Calculated properties

According to GAM, Ir4PtCu in Amm2, No. 38 has a volume of 14.3 Å³/atom.